amorphous Ga-Zn-O with Ga:Zn = 2:1, Zn atom (bonded to 3 O; to 4 O without the defect; 2.44 Å from the defect) at an O vacancy holding one H (charge +1; as H on metal; the missing O was bonded to 2 Ga and 1 Zn; nearest metals Ga at 2.1 Å, Zn at 2.4 Å, Ga at 2.5 Å, Ga at 2.6 Å and Zn at 3.2 Å) by LAK on r²SCAN geometries (remark: such values missed their lab check; a learned potential made the glass) → C_Q (e²qQ/h) of ⁶⁷Zn 54.4 MHz